Calculated properties

SiH2F2* dissociation to SiHF2* + H* at the (321) surface of molybdenum | rev-vdW-DF2 (remark: not checked against measurements) | reaction energy with each species adsorbed separately -0.84 eV